crystal & space group & case & theory & remark & result & measured \\
\hline
Hf4CN3 & C2/m, No. 12 & +3% biaxial strain in the (001) plane, other dimensions held & optB88-vdW & - & density of states within about 0.2 eV of the Fermi level 0.286 states/eV per atom & - \\
potassium sodium tungsten chloride KNaWCl6 & F-43m, No. 216 & - & WC & - & density of states within about 0.2 eV of the Fermi level 0.994 states/eV per atom & - \\
GeZrN2 & P4/mmm, No. 123 & - & revTPSS & - & density of states within about 0.2 eV of the Fermi level 0.392 states/eV per atom; mean Fermi velocity 7.064 10⁵ m/s & - \\
tantalum molybdenum nitride TaMoN2 & Imm2, No. 44 & - & WC & - & density of states within about 0.2 eV of the Fermi level 0.352 states/eV per atom; mean Fermi velocity 4.915 10⁵ m/s & - \\
PbSiGe2 & P3m1, No. 156 & - & DFT (LDA) & - & density of states within about 0.2 eV of the Fermi level 0.162 states/eV per atom & - \\
fluorite-type In2Pt & - & at 2 GPa & DFT (LDA) & - & density of states within about 0.2 eV of the Fermi level 0.375 states/eV per atom; mean Fermi velocity 11.45 10⁵ m/s & - \\
ytterbium scandium silicide YbScSi2 & Amm2, No. 38 & - & DFT-PBEsol & doubtful: the average over energy may be far from the value at the Fermi level itself, and can even change the other way & density of states within about 0.2 eV of the Fermi level 1.180 states/eV per atom; mean Fermi velocity 1.881 10⁵ m/s & - \\
Sb4PAs3 & Pmm2, No. 25 & on the lattice of In4PAs3 & SCAN & - & density of states within about 0.2 eV of the Fermi level 0.495 states/eV per atom & - \\
AlZr2N MAX phase & - & +1% biaxial strain in the (0001) plane & DFT-PBEsol & - & density of states within about 0.2 eV of the Fermi level 0.384 states/eV per atom & - \\
face-centered cubic Pd & - & - & PW91 & - & density of states within about 0.2 eV of the Fermi level 2.229 states/eV per atom; mean Fermi velocity 2.778 10⁵ m/s; shear modulus (Hill average) 41.17 GPa; Young's modulus (Hill average) 114.3 GPa; elastic constant C11 201.1 GPa; elastic constant C12 154.3 GPa & shear modulus 44 GPa (fcc), Young's modulus 117 GPa (99.5% purity), C11 226.2 GPa (280 K), C12 173 GPa (single crystal, 298 K) \\
palladium silicide Pd2Si & Fm-3m, No. 225 & +1.5% biaxial strain in the (001) plane, other dimensions held & DFT-PBEsol & - & density of states within about 0.2 eV of the Fermi level 0.563 states/eV per atom; mean Fermi velocity 5.727 10⁵ m/s; energy relative to the unstrained cell 6.535 meV/atom; mean in-plane stress, positive in tension 4.627 GPa & - \\
Pd-Ag compound Pd2Ag3 & P4/mmm, No. 123 & - & DFT (LDA) & - & density of states within about 0.2 eV of the Fermi level 0.311 states/eV per atom & - \\
Ag & I4/mmm & - & DFT-PBE & - & density of states within about 0.2 eV of the Fermi level 0.281 states/eV per atom; mean Fermi velocity 13.90 10⁵ m/s; energy relative to the fcc structure 25.64 meV/atom & - \\
zirconium titanium telluride ZrTiTe4 & - & 2D sheet, -3% biaxial strain in its plane & DFT (LDA) & doubtful & density of states within about 0.2 eV of the Fermi level 0.456 states/eV per atom & - \\
lead gold zirconium selenide PbAu2ZrSe4 & Imm2, No. 44 & - & PW91 & - & density of states within about 0.2 eV of the Fermi level 0.214 states/eV per atom & - \\
Ag2O3 & Pn-3m & - & DFT-PBEsol & - & density of states within about 0.2 eV of the Fermi level 0.755 states/eV per atom & - \\